Calculated properties

rev-vdW-DF2 gives the dissociation step c-CH(SiH2)CHCHCHCH(ad) → c-C5H5(ad) + SiH2(ad) on the Si-terminated (011) face of MnP-structured RhSi (axis convention b < a < c) (remark: not checked against measurements) a ΔEr (each adsorbed species calculated separately) of 0.61 eV.

LAK on r2SCAN geometries gives an O atom (bonded to 1 In, 1 Ga and 1 Zn; 2.96 Å from the defect) at an O vacancy (charge +2; the missing O was bonded to 3 In and 1 Zn; nearest metals In at 2.4 Å, In at 2.6 Å, Zn at 2.8 Å, In at 3.2 Å and Zn at 3.3 Å) in amorphous InGaZnO4 of low density (5.24 g/cm³) (remark: such values missed their lab check; a learned potential made the glass; includes a lasting rearrangement of the glass) a C_Q(¹⁷O) of 4.39 MHz.